- GaAs, arsenic–tellurium defect pair (As_Ga–Te_As), charge 0, spin 1/2, about C3v symmetry, nucleus: As with 4 Ga at 2.45 to 2.46 Å, 6.15 Å from the atom with the most spin, mean of 6 alike: DFT-HSE06 (remark: the isotropic part lacks core polarization; in a test radical the isotropic part was over 25% off the all-electron value) smallest-magnitude principal value of the ⁷⁵As hyperfine tensor 42.2 MHz, ⁷⁵As principal hyperfine coupling constant of intermediate magnitude 43.8 MHz, largest-magnitude principal value of the ⁷⁵As hyperfine tensor 46.5 MHz